Computed values

NiH (nickel monohydride) [Fm3̄m], (001) surface plane, 9.3 Å film | GGA-PBEsol (remark: doubtful) | density of states within about 0.2 eV of the Fermi level: 0.540 states/eV per atom
SrAg₂Si₂ [I4/mmm], (100) surface plane, 4.4 Å film | GGA-PBE (remark: doubtful) | density of states within about 0.2 eV of the Fermi level: 0.719 states/eV per atom
AgPAsI [Pmm2], (110) surface plane, 11.0 Å film | PBE+D3(BJ) (remark: doubtful: the cells may differ in a second way, such as a distortion that only some of them made, so their differences needn't come from the stated change) | density of states within about 0.2 eV of the Fermi level: 0.185 states/eV per atom
Fe₃Pt, (111) thin film, about 9 Å thick, with Os for the outermost Fe | GGA-PBEsol | density of states within about 0.2 eV of the Fermi level: 1.083 states/eV per atom | spin polarisation near the Fermi level: 8.33 % | largest spin moment on one atom: 2.418 μB
IrSnO4 [Cmmm], (100) surface, 6.6 Å film | GGA-PBE | density of states within about 0.2 eV of the Fermi level: 0.472 states/eV per atom | spin polarisation near the Fermi level: -8.30 % | largest spin moment on one atom: 0.310 μB
Fe₂SSe [P2₁/m], free-standing 2D crystal, 3 layers | rVV10 (remark: doubtful) | density of states within about 0.2 eV of the Fermi level: 0.616 states/eV per atom
L12 AuCu₃, (111) surface plane, 6.5 Å film | GGA-PBE (remark: doubtful: the k-mesh, or the interpolation on it, may be too coarse) | density of states within about 0.2 eV of the Fermi level: 0.501 states/eV per atom
TiS (titanium monosulphide) [P6₃/mmc] | GGA-PBE | density of states within about 0.2 eV of the Fermi level: 0.582 states/eV per atom | mean Fermi velocity: 2.793 10⁵ m/s
Ba₂IrO₄ [I4/mmm], (001) surface plane, 19.6 Å film | r²SCAN | density of states within about 0.2 eV of the Fermi level: 0.498 states/eV per atom
NbW3 [Cmmm] | GGA-PBE | density of states within about 0.2 eV of the Fermi level: 0.401 states/eV per atom | mean Fermi velocity: 7.535 10⁵ m/s
Ag₂In₃, (0001) thin film, about 12 Å thick, with Sb for the outermost In | LDA (remark: doubtful) | density of states within about 0.2 eV of the Fermi level: 0.457 states/eV per atom
HfTiGe2Si2 [C2], (100) surface, 8.8 Å film | GGA-PBE | density of states within about 0.2 eV of the Fermi level: 0.504 states/eV per atom
CaMg [R3̄m], (112̄0) surface plane, 11.1 Å film | GGA-PBE | density of states within about 0.2 eV of the Fermi level: 1.013 states/eV per atom
bcc molybdenum, (110) surface plane, 4.5 Å film | GGA-PBE | density of states within about 0.2 eV of the Fermi level: 1.073 states/eV per atom
Mg₂ZnPd [Fm3̄m], (110) surface plane, 9.1 Å film | r²SCAN | density of states within about 0.2 eV of the Fermi level: 0.476 states/eV per atom
RuFe, (110) thin film, about 8 Å thick | LDA | density of states within about 0.2 eV of the Fermi level: 1.481 states/eV per atom | spin polarisation near the Fermi level: -20.13 % | largest spin moment on one atom: 2.700 μB
In2Al2Se3Te3 [Pm] | PBE+D4 | density of states within about 0.2 eV of the Fermi level: 0.098 states/eV per atom
fcc lanthanum metal | RPBE | density of states within about 0.2 eV of the Fermi level: 2.019 states/eV per atom | mean Fermi velocity: 3.604 10⁵ m/s
BaSi2 [P6/mmm], (11-20) surface, 4.1 Å film | LDA | density of states within about 0.2 eV of the Fermi level: 0.389 states/eV per atom
tetragonal tungsten silicide [I4/mmm] | PW91 | density of states within about 0.2 eV of the Fermi level: 0.089 states/eV per atom
HfWC [P3m1] | r²SCAN | density of states within about 0.2 eV of the Fermi level: 0.246 states/eV per atom | mean Fermi velocity: 2.342 10⁵ m/s
HfTaSe₄ [P2/m] | r²SCAN+D3(BJ)-ATM | density of states within about 0.2 eV of the Fermi level: 0.345 states/eV per atom
Co₂Ni₂Cu [R3̄m] | r²SCAN+rVV10 | density of states within about 0.2 eV of the Fermi level: 0.895 states/eV per atom | spin polarisation near the Fermi level: -70.11 % | largest spin moment on one atom: 1.949 μB
TiCu₂ [Cmcm], (001) surface plane, 4.4 Å film | GGA-PBEsol | density of states within about 0.2 eV of the Fermi level: 0.801 states/eV per atom
W₃MoSi₈ [Cmmm], (010) surface plane, 11.8 Å film | GGA-PBE | density of states within about 0.2 eV of the Fermi level: 0.480 states/eV per atom
PdNiGe₂ [Pmn2₁], (010) surface plane, 11.2 Å film | optB88-vdW | density of states within about 0.2 eV of the Fermi level: 0.456 states/eV per atom
β-nickel monoaluminide, (110) surface plane, 12.2 Å film | GGA-PBE | density of states within about 0.2 eV of the Fermi level: 0.448 states/eV per atom
InLiO [P4/mmm], (110) surface plane, 10.4 Å film | WC | density of states within about 0.2 eV of the Fermi level: 0.146 states/eV per atom
Ge₃C [P6₃mc], (101̄0) surface plane, 9.3 Å film | r²SCAN+rVV10 | density of states within about 0.2 eV of the Fermi level: 0.302 states/eV per atom
rock salt titanium(IV) carbide [Fm3̄m], (001) surface plane, 6.5 Å film | GGA-PBE | density of states within about 0.2 eV of the Fermi level: 0.190 states/eV per atom
HfWO₄ [Cmmm], (010) surface plane, 13.9 Å film | r²SCAN+rVV10 | density of states within about 0.2 eV of the Fermi level: 0.585 states/eV per atom
NiAuSn₂ [P3̄m1] | GGA-PBEsol | density of states within about 0.2 eV of the Fermi level: 0.490 states/eV per atom | mean Fermi velocity: 6.938 10⁵ m/s